Computed values

According to r2SCAN meta-GGA, monoclinic Sb2O5 (antimonic oxide) (No. 15) (calculated at 600 K) has a lattice thermal conductivity (a) of 6.5 W/(m K), a lattice thermal conductivity (b) of 7.7 W/(m K) and a lattice thermal conductivity (c) of 9.1 W/(m K).

At the r2SCAN+rVV10 level, monoclinic In4MnZnS8 (No. 8) shows a mean phonon frequency (Zn) of 144 cm-1, a mean phonon frequency (Mn) of 137 cm-1, a mean phonon frequency (In) of 123 cm-1 and a mean phonon frequency (S) of 246 cm-1.